When CsIS3 in R3m, no. 160 is calculated with SevenNet-l3i5+D3(BJ) (machine-learned potential) (remark: doubtful: it relaxed to a cell whose proportions differ from the given one's by over 8%), the mean atomic volume is 31 Å^3/atom.